Sr on Hf's site in HfZrO4 [Pc] (net spin 1 μB at charge -1 and 0 μB at charge -2) was studied in r²SCAN (remark: one charge is never the lowest (negative U); this method missed its lab check), where its trap level Et − Ev (−1/−2) equals 0.38 eV and its trap depth Ec − Et (−1/−2) equals 4.09 eV.